When foordite (Nb2SnO6) (biaxially strained by -4.5% in the (001) plane) is calculated with DFT (r2SCAN), the total (electronic + ionic) dielectric constant is 69.0. When Sn2GaAg (No. 123) is calculated with DFT (r2SCAN), the formation energy from the elements is 0.18 eV/atom. We ran hybrid DFT (HSE06) on HgHfCl6 (R-3) (+1.5% uniaxial strain along [0001]) and found that its calculated minimum vertical band gap is 3.356 eV. When Pb5S2Se3 (No. 139) is calculated with PET-MAD-S 1.6 (machine-learned potential), the average volume per atom is 28.4 Å3/atom.